Simulation summary

With r2SCAN-D4/SMD//B3LYP-D4, we obtain for the cleavage of the Si-N bond in SiF3-NHSi(NH2)3 (a Si3N4 model cluster) by aqueous F⁻ (3 further explicit waters, etchant at 1 mol/L, associative path) (remark: this method missed its lab check; ωB97M-V's Si-N barriers are far below those from measured etch rates) a Gibbs free energy barrier at 25 °C (largest rise from the reactants or any preceding minimum) of 38.5 kJ/mol and a per-bond log10 TST rate (rate in s⁻¹) for 1 M etchant at T = 25 °C of 6.0. With HSE06, we obtain for arsenic on the silicon site adjacent to the silicon vacancy (As_Si–V_Si) in 4H-carborundum (on the hexagonal site of Si and the quasi-cubic site of Si, net spin 3 μB at charge 0 and 2 μB at charge -1, in a metastable form at charge -1) (remark: the same atoms are lower as another defect; the spin is unsure; such values missed their lab check) an E(q = 0, R_eq of q = -1) − E(q = 0, R_eq of q = 0) of 0.32 eV, a Huang–Rhys factor for lattice relaxation after the charge-state change -1 → 0, evaluated in charge state 0 of 5.0, an effective mode energy in charge state 0, one-dimensional 0/-1 configuration coordinate of 53 meV, an E(q = -1, R_eq of q = 0) − E(q = -1, R_eq of q = -1) of 0.27 eV, a Huang–Rhys factor for lattice relaxation after the charge-state change 0 → -1, evaluated in charge state -1 of 4.3 and an effective mode energy in charge state -1, one-dimensional 0/-1 configuration coordinate of 52 meV. Calculations on interstitial B in MgZnSe2 [P-4m2] (an ordered alloy) with r2SCAN+rVV10 with HSE06 band edges (remark: a lower state may be missing) yield a highest stable charge state of 3 e and a minimum stable charge q_min of -1 e. Calculations on an added Si atom (bonded to 5 O at 1.71 to 1.84 Å; 2.2 Å into the amorphous Al2O3 from the electrode's outer plane) at Si on Al's site (2.2 Å into the amorphous Al2O3 from the electrode's outer plane) in a stack of TiN(001)/a-Al2O3/TiN(001) stack with 5.2 extra O atoms per nm² with LAK ΔSCF on r2SCAN geometries (remark: atoms' shifts narrowly missed their lab check; one small model of the interface; the stack has a lower, rebuilt form; the oxide's binding energies are probably too high) yield a Fermi-level-referenced Si 2p binding energy (calibrated with one measured line) of 103.03 eV. Calculations on a Zn atom (neighbours O at 1.89, 1.95 and 1.95 Å; H at 1.61 Å; nearest metal In at 2.88 Å; 1.61 Å from the defect) at an O vacancy holding one H (charge -1; as H on metal; the missing O was bonded to 1 In, 1 Ga and 2 Zn; nearest metals In at 1.6 Å, Ga at 1.6 Å, Zn at 2.5 Å, Ga at 2.9 Å and Zn at 2.9 Å) in amorphous oxide with a metal composition of In:Ga:Zn = 1:1:2 with r²SCAN (remark: not checked against measurements; a learned potential made the glass; metals trap two of the electrons, and in HSE06 such forms are almost never as stable as charge +1; without the cell's charged background, about 0.2 eV higher per unit of positive charge; with the core hole its sign may differ) yield a Zn 1s XPS binding energy shift (initial-state approximation) referenced to the mean of all Zn sites in the defect-free film of -0.03 eV and an initial-state chemical shift of the Zn 1s XPS binding energy from the same atom's defect-free value of -0.01 eV. With HSE06, we obtain for a palladium interstitial defect (Pd_i) in rhombohedral dibismuth triselenide (remark: a lower state may be missing; a further charge may be stable; this method missed its lab check) a minimum stable charge q_min of 0.00 e. Calculations on vanadium (V, which isn't a vacancy) on Ga's site in β-Ga2O3 [C2/m] (on the Ga site with 6 O neighbours at a mean 2.00 Å, net spin 0 μB at charge +2 and 1 μB at charge +1, in a metastable form at charge +2) with r²SCAN (remark: from an extrapolated curve; such barriers missed their lab check, and real ones can be far lower) yield an E_b,n (classical, CC diagram, q = +2 before capture) of 0.42 eV. Calculations on the second transition state in the aqueous cleavage of the Al-O bond of Al(OH)2(H2O)-OSi(OH)3 (a cluster model of a silicate of Al) by HF (3 further explicit waters, etchant at 1 mol/L, a path on which the metal first binds the new group; at this point: H transfer) with B3LYP-D4/C-PCM yield an unsigned wavenumber of the imaginary mode of 588 1/cm.